First-principles data

At the r2SCAN level, the Al_i defect in periclase (MgO) (charge +1) shows a distance from Al to O (the 3 nearest O) of 1.80 Å, a stretching force constant between Al and O (the 3 nearest O) of 12.5 eV/Å², a distance from Al to Mg (the nearest Mg) of 2.23 Å and a stretching force constant between Al and Mg (the nearest Mg) of 15.4 eV/Å².